## HfGeTe (space group P4/nmm)
r2SCAN meta-GGA results
heat of formation: -0.73 eV/atom